First-principles data

Heusler TiCo2Al in Fm-3m, no. 225, uniaxial [110] strain of +2%, laterally clamped / SevenNet-l3i5 (machine-learned potential) / E(ε) − E(0): 3.801 meV/atom / applied uniaxial stress (σ > 0 for tension): 4.840 GPa
Mo2Ge in I4/mmm / r2SCAN+SOC / volume per atom: 15 Å³/atom
Zn8SeTe7 in P3m1 / HSE06 / formation energy: -0.6 eV/atom
LiScAuTl in F-43m / PBEsol (remark: without LO-TO splitting) / highest Γ-point phonon frequency: 329 1/cm
Pb3Hg2ZnS6 in P3m1 / r2SCAN / formation energy: -0.4 eV/atom
Cs2Mg3Zr2S8 in P-1, no. 2 / PBEsol (remark: doubtful) / me*: 2.51 m0
Ta3W2Cu in P4/mmm / LDA / electronic density of states near the Fermi level (within about 0.2 eV): 0.936 states/eV per atom
Cu2ZnAl2Se5 in Cm, no. 8 / PBEsol / lowest zone-center optical phonon frequency (negative if imaginary): 47.22 1/cm
LiHfPtGa in F-43m, no. 216 / HSE06 / calculated band gap: 1.8 eV
AuAgSn4 in P2/m / optPBE-vdW / volume per atom: 27 Å³/atom
BaNi2Cd in R-3m, no. 166 / TM / electronic density of states near the Fermi level (within about 0.2 eV): 0.656 states/eV per atom / average electron speed at the Fermi level: 4.484 10⁵ m/s
KCO3 in R-3c / HSE06 (remark: doubtful: the average over energy may be far from the value at the Fermi level itself, and can even change the other way) / electronic density of states near the Fermi level (within about 0.2 eV): 1.013 states/eV per atom